optB88-vdW//rev-vdW-DF2 gives the reaction TiCpCl3* + H* → TiCpCl2* + HCl* on Si/Ti-terminated Ti5Si3(0001) (remark: the same calculation in rev-vdW-DF2 missed its lab check; the program warned about an electronic state; the path's real top is probably higher; only an estimate, as no saddle converged) an activation barrier with respect to the separately adsorbed reactants of 1.76 eV.
r²SCAN gives the Auᵢ defect in zinc orthostannate (Zn₂SnO₄) [P4₁22, no. 91] (remark: the spin is unsure; a lower state may be missing) an unpaired-spin count for q = +1 of 0.0.
DD-RSH-CAM gives Ag on Be's site in bromellite (BeO) (remark: less sure for a partly filled d or f shell; the carriers may be the host's own; a charge may not be stable; the host's gap may be too wide; this method missed its lab check) a triple donor level (+3/+2) above E_v of 0.51 eV, a triple donor level (+3/+2) below E_c of 11.16 eV, a double donor level (+2/+1) above E_v of 1.55 eV and a double donor level (+2/+1) below E_c of 10.11 eV.
ωB97X-D3(BJ) gives the gas-phase protonolysis TS for Ta(OH)₃Br₂ + H₂O → Ta(OH)₄Br + HBr (singlet PES, step 2/2) an imag. freq. (abs. value) of 404 cm⁻¹ and a Hirshfeld charge of the first reactant fragment of -0.01 e.
LDA predicts that P21/c-phase Hf₀.₅Zr₀.₅O₂ with 3.12% of cation sites Al, 3.12% of cation sites Gd and 1.56% of O sites vacant to compensate charge (no applied stress, one SQS realization with cell contents Hf₁₅Zr₁₅AlGdO₆₃) (remark: not checked against measurements) has an ε_∞ (mean) of 5.06.
ωB97M-V//r2SCAN+rVV10 gives the reaction O-Ni(iPr-amd)* + H2 → O-NiH* + HiPr-amd (co-reactant's ligand exchange; following O-H* + Ni(iPr-amd)2 → O-Ni(iPr-amd)* + HiPr-amd; the grafted Ni is bonded to one O and one OH of the surface; iPr-amd = N,N'-diisopropylacetamidinato) on α-cristobalite SiO2(101) with 4.9 single silanols per nm² (1.63 nm² cell) (remark: not checked against measurements; the reference surface isn't in its lowest form; the reference surface relaxed to a lower form) a reaction energy from separated reactants to separated products of 1.23 eV, a reaction energy from separated reactants to adsorbed products, before desorption of -0.42 eV and a product desorption energy of 1.65 eV.
ωB97M-V//ωB97X-D3(BJ) predicts that the product complex of the gas-phase protolysis Ru(Me-amd)2(CO)2 + CH3OH → Ru(Me-amd)(CH3O)(CO)2 + HMe-amd (singlet; HMe-amd: N,N'-dimethylacetamidine, Me-amd: N,N'-dimethylacetamidinate) (remark: not checked against measurements) has an enthalpy relative to the separated reactants at 298 K of -53.0 kJ mol⁻¹.
r2SCAN+rVV10 predicts that a wurtzite AlN(0001) thin-film capacitor with its top and bottom Nb(111) electrodes shorted together (8 cation planes thick, bcc Nb strained to fit the film, abrupt single-domain model, planes counted from the interface that the polarization points away from) (remark: not checked against measurements; an electrode reconstructed) has a Fermi-level density of states of cation layer 7 of 0.0033 per eV per cation and a Fermi-level density of states of cation layer 8 of 0.019 per eV per cation.
LAK ΔSCF on r2SCAN geometries gives a Ga atom (with a share of the trapped electrons; neighbours O at 1.84, 1.92 and 1.95 Å; nearest metal Ga at 2.47 Å; 1.65 Å from the defect) at an O vacancy with one H 2.8 Å away (charge -1; as H on metal; the missing O was bonded to 3 Ga; the metals nearest to the vacant site are Ga at 1.5 Å, Ga at 1.6 Å, Ga at 2.3 Å, Ga at 2.9 Å and Ga at 3.1 Å) in amorphous GaZnO_x (Ga/Zn = 5/1) (remark: not checked against measurements; a learned potential made the glass; metals trap two of the electrons; without the cell's charged background, about 0.2 eV higher per unit of positive charge) a Ga 2p XPS binding energy shift vs. the mean over Ga atoms in the defect-free film of -0.90 eV.
transition-state theory on RPBE//r2SCAN+rVV10 gives the reaction N-Ta(NtBu)(NEt2)2* + H → N-Ta(NtBu)(NEt2)* + HNEt2 (ligand's removal by a hydrogen atom; following N-H* + Ta(NtBu)(NEt2)3 → N-Ta(NtBu)(NEt2)2* + HNEt2; the grafted Ta is bonded to one N of the surface) on θ-TaN(0001) capped by a complete NH layer in place of the next N plane (0.89 nm² simulation cell) (remark: not checked against measurements; its electronic state is in doubt) a log10(rate/s⁻¹) per free site from the gas at 1 Torr, 400 °C of 3.1, a log10 k (s⁻¹) for barrier crossing from the adsorbed state, 100 °C of 1.1, a log10 k (s⁻¹) for barrier crossing from the adsorbed state, 200 °C of 3.7, a log10 k (s⁻¹) for barrier crossing from the adsorbed state, 300 °C of 5.4 and a log10 k (s⁻¹) for barrier crossing from the adsorbed state, 400 °C of 6.6.
HSE06 ΔSCF on r2SCAN geometries gives Ge_Y–Al_Y in cubic yttrium oxide [Ia-3, no. 206] (charge -1, on the Y site with 6 O at 2.25 to 2.33 Å and the Y site with 6 O at 2.28 Å, atom: Al with 4 O at 1.80 to 1.89 Å, part of the defect) (remark: such values missed their lab check, which had only other elements) an Al 2p BE shift referenced to the aluminum-on-yttrium defect with charge 0 of -0.64 eV.
HSE06 ΔSCF gives an O atom (bonded to 2 Si at 1.72 to 1.75 Å and 1 Al at 1.99 Å; 5.5 Å from the defect's centre; 0.1 Å into the amorphous Al2O3 from the interface) at interstitial H (charge +1; 1.5 Å into the amorphous Al2O3 from the interface) in a stack of Al₂O₃ on (001) silicon (remark: atoms' shifts narrowly missed their lab check; one small model of the interface) an E_B(O 1s, with defect) − E_B(O 1s, same atom without defect) of 0.34 eV.
rev-vdW-DF2 gives the band of the O-H stretch of hydrogen-bonded OH bonded to two Hf (one mode per cell) at the reacting site before the step O-H* + O-HfCl3* → (O)2HfCl2* + HCl (earlier: HfCl4 binds at O-H and loses Cl as HCl) on amorphous HfO₂ with 6.7 OH/nm² (slab model with a cell area of 1.2 nm²) (remark: not checked against measurements; one small patch, and a learned potential made the glass) an infrared band strength per cell for out-of-plane polarisation of 260 km/mol.
ωB97M-V//ωB97X-D3(BJ) predicts that the gas-phase ligand exchange Ti(CH3)Cl3 + AlI3 → Ti(CH3)Cl2I + AlClI2 (remark: not checked against measurements) has an enthalpy of reaction at 298 K of 5.3 kJ mol⁻¹, a Gibbs free energy change for the reaction at 100 °C and 1 bar of -1.8 kJ mol⁻¹, a Gibbs free energy change for the reaction at 200 °C and 1 bar of -3.8 kJ mol⁻¹, a Gibbs free energy change for the reaction at 300 °C and 1 bar of -5.7 kJ mol⁻¹ and a Gibbs free energy change for the reaction at 400 °C and 1 bar of -7.7 kJ mol⁻¹.
r²SCAN gives Au impurity at the Sigma 11 (113) symmetric tilt boundary about [1-10] in fcc Cu (one solute per 0.85 nm² of boundary area) (remark: this method missed its lab check) a solute segregation energy to the lowest-energy site from a substitutional site in bulk Cu (negative if bound) of -0.26 eV.
HSE06-D3(BJ) on r2SCAN+rVV10 geometries predicts that two parallel WSi₂N₄ layers in the registry midway between AbBcBbA BcCaCcB and AbBcBbA CaAbAaC (in-plane lattice strained +4% along both axes, site letters run upward, cations lowercase and anions uppercase) (remark: not checked against measurements; sensitive to the layer spacing, which this method didn't relax) has an energy relative to AbBcBbA BcCaCcB stacking of 23.83 meV per unit cell.
HSE06 gives O on C's site next to S on C's site in 4H-SiC [P63mc] (4H polytype, charge +1, spin 1/2, on the hexagonal site of C and the hexagonal site of C, about C1 symmetry, nucleus: Si with 1 O at 1.87 Å, 2 C at 1.88 to 1.89 Å, 1 Si at 2.39 Å and 1 S at 2.48 Å, 3.1 Å from the atom with the most spin) (remark: probably depends on the cell's size; sensitive to the k-mesh) a local spin population from Voronoi analysis of 0.048 electrons, a spin-up minus spin-down s occupation in the atom's PAW sphere of 0.004 electrons, a p-projected spin magnetization within the atom's PAW sphere of 0.017 electrons and a d-projected spin magnetization within the atom's PAW sphere of 0.002 electrons.
r²SCAN predicts that an O vacancy near the interface of orthorhombic HfO2(100) on amorphous SiO2 (0.6 Å into the amorphous SiO2 from interface 1, at a site bonded to 1 Hf + 1 Si) (remark: one site in one model; the carrier is trapped on other atoms nearby; not converged with the cell's size; the same calculation in HSE06 missed its lab check) has a defect charge transition energy (0/-2) above the valence band edge of orthorhombic HfO₂ of 4.58 eV.
transition-state theory with Eckart tunneling on ωB97M-V//ωB97X-D3(BJ) predicts that the homogeneous gas-phase protolytic reaction between SiHCl(CH₃)₂ and H₂ producing SiH₂ClCH₃ and CH₄ (remark: this method missed its lab check on rates) has a base-10 logarithm of the limiting high-pressure rate constant k_∞ in cm³ molecule⁻¹ s⁻¹ at 100 °C of -51.3, a base-10 logarithm of the limiting high-pressure rate constant k_∞ in cm³ molecule⁻¹ s⁻¹ at 200 °C of -43.1, a base-10 logarithm of the limiting high-pressure rate constant k_∞ in cm³ molecule⁻¹ s⁻¹ at 300 °C of -37.8 and a base-10 logarithm of the limiting high-pressure rate constant k_∞ in cm³ molecule⁻¹ s⁻¹ at 400 °C of -34.0.
TASK on r2SCAN geometries gives cubic ZnS:Al (F-43m) with Al_Zn on 3.12% of Zn sites, 8.0×10²⁰ cm⁻³ (periodically repeated neutral dopants, lattice constants fixed at the undoped r2SCAN values, no SOC) (remark: not checked against measurements; the sampled k-points may miss some valleys) an ε_F − ε_c for the undoped host with a jellium background at matched electron concentration of 0.868 eV.
r2SCAN on r2SCAN+rVV10 geometries gives a surface Pd atom (bonded to 9 Pd, and to O of the adsorbate; level with the adsorbate-free surface's top heavy atom) beside intact adsorbed acetylacetone (enol) on Pd(111) (clean surface) (θ = 0.95 nm⁻²) a Bader charge on Pd in the ground state of 0.14 e and a q_Bader(Pd) with the core hole (hole charge included) of 0.28 e.
GGA-PBEsol predicts that Eu-doped tetragonal (P42/nmc) Hf₀.₅Zr₀.₅O₂ with Eu on 12.5% of cation sites and compensating vacancies on 3.12% of O sites (no applied stress, one SQS realization with cell contents Hf₁₄Zr₁₄Eu₄O₆₂) (remark: the same calculation in r2SCAN+rVV10 missed its lab check; the tetragonal cell is distorted, and is tetragonal only on average; nearer to cubic than to tetragonal) has a ΔE vs. Pca2_1 of -24.8 meV per formula unit.
r2SCAN+rVV10 on rescaled PBEsol geometries predicts that the close-packed A-step edge (square microfacet) on the (111) face of platinum (Pt) [Fm-3m, no. 225] (non-reconstructed (112) vicinal slab, 1 ML step height, 6.4 Å terrace width) (remark: this method missed its lab check) has a ledge formation energy per edge repeat unit of 386 meV and a step energy per unit length of 138.9 meV/Å.
scalar-relativistic MP2 gives an isolated neutral Os–Hg atom pair (lowest state found, E(AB) − E(A) − E(B)) (remark: not checked against measurements; lacks spin-orbit coupling, which matters here) a pair potential V(r) at r = 1.2 Å of 139.1 eV, a pair potential V(r) at r = 1.3 Å of 90.86 eV, a pair potential V(r) at r = 1.4 Å of 59.72 eV, a pair potential V(r) at r = 1.5 Å of 39.65 eV, a pair potential V(r) at r = 1.6 Å of 26.65 eV and a pair potential V(r) at r = 1.8 Å of 11.25 eV.
rev-vdW-DF2 gives H* on Rh(211) precovered with 1.7 hfac/nm² (1.78 nm² cell, hfac: hexafluoroacetylacetonate) (remark: the layer has a lower arrangement that the search missed; the search may have missed a lower arrangement of the layer) a q_Bader(ads) of -0.16 e, a ΔWF on adsorption of 0.03 eV and a highest adsorbate normal-mode frequency (harmonic approximation) of 1314 cm⁻¹.
HSE06 predicts that the Co_Mo+O_S complex, two substituents on neighbouring sites, in isolated free-standing monolayer 2H-MoS₂ (remark: such values missed their lab check) has a double acceptor level (-1/-2) above E_v of 2.33 eV, a double acceptor level (-1/-2) below E_c of -0.11 eV and a charge-state transition energy E(-1/-2) on the absolute vacuum scale of -4.04 eV.
optB88-vdW on rev-vdW-DF2 geometries gives an ordered monolayer of the amine C10H6F17N (R-NH2 → RNH2*, R = 1H,1H,2H,2H-perfluorodecyl) on unmodified ruthenium (0001) (packing density 3.17 molecules/nm², 2 per supercell) (remark: not checked against measurements) an energy of reaction per attached molecule starting from the unfunctionalised substrate and the gas (negative if downhill) of -2.26 eV.
ωB97X-D3(BJ) predicts that the reactant complex of the gas-phase protolysis AlH(CH3)2 + (CH3)2NNH2 → AlH(CH3N(CH3)NH)(CH3) + CH4 (singlet) has an Al–C distance (bond broken in the reaction) of 1.98 Å, a Mayer bond index of the Al-C bond that the reaction cleaves of 1.03, a H–N distance (bond broken in the reaction) of 1.02 Å, a Mayer bond index of the H-N bond that the reaction cleaves of 0.97, an Al–N distance (bond formed in the reaction) of 2.05 Å and an aluminum-nitrogen bond order from Mayer analysis for the bond that the reaction forms of 0.52.
LDA on r2SCAN+rVV10 geometries predicts that a substrate-free HfO₂ film 6 cation layers thick, cut parallel to the (-111) plane of the monoclinic P21/c crystal (2 H₂O per face per 44 Å² cell, with 2 Gd substituting Hf and 1 O vacancy in the same cell, dopants in the central layers) (remark: not checked against measurements) has a dopant formation energy with bixbyite Gd₂O₃ as source and monoclinic HfO₂ as sink of 0.691 eV per Gd.
RPBE on r2SCAN geometries gives solute Ir atoms in niobium (Nb) [Im-3m, no. 229] (remark: the same calculation in r2SCAN missed its lab check on differences between solutes) an activation energy for vacancy-mediated diffusion at equilibrium, referenced to the most stable site of 4.15 eV.
r2SCAN-D4//ωB97X-D3(BJ) gives the gas-phase ligand exchange Mo((CH3)3CN)2(N(CH3)2)2 + SiH2Cl2 → Mo((CH3)3CN)2(N(CH3)2)Cl + SiH2ClN(CH3)2 (remark: not checked against measurements) an enthalpy of reaction at 298 K of -56.0 kJ mol⁻¹.
HSE06 ΔSCF on r2SCAN+rVV10 geometries gives an O atom (in C5H7O2; bonded to C, and to Ti of the surface; one of 2 alike) of reacted acetylacetone (enol) (split into C5H7O2 (on Ti) and H (on O)) on bare rutile TiO2(110) (coverage 0.87 per nm²) (remark: not checked against measurements; other products may be lower) a core-level shift (CLS) of O 1s with respect to O bound to C in the free acetylacetone molecule of 0.27 eV.